Simulation summary

Formula & Space group & Method & Remark & Formation energy [eV per atom] \\
\hline
tetragonal Sc4PdHg & P4/mmm & PBEsol & - & -0.44 \\
rhombohedral In4As3Sb & R3m & PET-OMat-S (machine-learned potential) & - & -0.19 \\
rhombohedral CaLa2Ir & R-3m & BLYP & doubtful: it includes the strain energy of another functional's geometry & -0.52 \\
trigonal MgTlO6Cl & P312 & revTPSS & - & -0.28 \\